Computed values

Crystal  Case  Functional  Remark  Result
otherwise uncovered (10-10) surface of AlN  reaction Ga(CH3)3(g) + NH2* → NH(Ga(CH3)2)* + CH4(g) (exchange with a surface group; the two bonds swap partners) at a surface Al atom, N-H at a neighbouring site, 1.23 nm² periodic surface cell  rev-vdW-DF2//r²SCAN+rVV10  not checked against measurements; other bonds change too; the reference surface relaxed to a lower form; the surface rearranged as it relaxed  reaction energy after desorption of the gaseous product, relative to the separated reactants -1.49 eV; reaction energy to the adsorbed product state, referenced to the separated reactants, before desorption -1.03 eV
hydroxylated (101) face of α-cristobalite SiO2 with 4.9 OH nm⁻² present as single silanols  band of the rock of CH3 bonded to Si (the lower in wavenumber of 2 such; one mode per cell) at the reacting site after the step O-H* + SiMe3(NEt2) → O-SiMe2(NEt2)* + CH4, 1.6 nm² surface cell  rev-vdW-DF2  such values missed their lab check in r2SCAN+rVV10; the product may have lower forms  harmonic wavenumber 732 cm^-1